First-principles data

## ZnB2C8N8, neutral C vacancy (site 2 of 2) in a sheet, 19-atom cell
PBEsol+SOC results
total spin moment ms of the cell: 2 μB
maximum site-projected spin moment: 1.223 μB
largest absolute orbital contribution to an atom's magnetic moment: 0.001 μB

## RbMg4Sb3 [P4/mmm], neutral V(Sb) center (4-fold site), 32-site supercell
r2SCAN results
remark: doubtful
total spin moment ms of the cell: 1 μB

## Ba2V3O9 [P21], Ge(O) center (site 7 of 9), site fraction 1/18
r2SCAN results
remark: doubtful
total spin moment ms of the cell: 2 μB
maximum site-projected spin moment: 1.356 μB

## Mg3HgZn2Te6 [P3m1], Tl substituting for Hg, 1 in 4
PBEsol+D3(BJ) results
remark: doubtful: the moment doesn't fit the electron count, so bands are partly filled on this k-mesh
total spin moment ms of the cell: 0.681 μB
maximum site-projected spin moment: 0.125 μB

## Ba3NiO4 [R-3c], As substituting for Ni, 1 in 4
PBEsol results
total spin moment ms of the cell: 5 μB
maximum site-projected spin moment: 1.144 μB

## Ba3SrNb2O9 [P-3m1], Hf(Nb) center, site fraction 1/4
r2SCAN+D3(BJ)-ATM results
total spin moment ms of the cell: 1 μB
maximum site-projected spin moment: 0.297 μB

## RbMgBO3 [P213], neutral B(i) center, 24-site supercell
WC results
total spin moment ms of the cell: 1 μB
maximum site-projected spin moment: 0.072 μB

## beta-PbO2 [P42/mnm], Lu substituting for Pb, 25% Lu
r2SCAN+rVV10 results
total spin moment ms of the cell: 0.998 μB
maximum site-projected spin moment: 0.200 μB